With DFT-r2SCAN, we obtain for solute Ti at the Σ11 (332) [1-10] symmetric tilt boundary of a bcc Mo bicrystal (substituting for Mo, 1.07 solute atoms per nm²) (remark: the solute's site lies off the boundary plane) a smallest distance between an titanium atom and any molybdenum atom of 2.70 Å, a Bader charge on the titanium solute of 1.22 e and a Δδn (normal expansion, relative to clean GB) of 0.00 Å.